r2SCAN on HSE06 geometries predicts that a Ca-for-Al substitution (CaAl) in sapphire (alumina) (charge +1, spin 1, about C1 symmetry, nucleus: O with 4 Al at 1.87 to 2.16 Å and 1 O at 2.14 Å, with the most spin, mean of 2 alike) has an electric quadrupole interaction constant eQV_zz/h of O-17 of -6.95 MHz and a Voronoi spin population of the atom of 0.419 electrons.

r2SCAN on HSE06 geometries predicts that C on O's site next to F on O's site in HfO2 (space group Pca21) (charge +2, spin 1/2, on the O site with 3 Hf at a mean 2.10 Å and the O site with 3 Hf at a mean 2.10 Å, about C1 symmetry, nucleus: O with 1 C at 1.43 Å and 2 Hf at 2.06 to 2.19 Å, 1.43 Å from the atom with the most spin) (remark: the electron may be partly the host's own) has an electric quadrupole interaction constant eQV_zz/h of O-17 of -6.91 MHz and a Voronoi spin population of the atom of 0.133 electrons.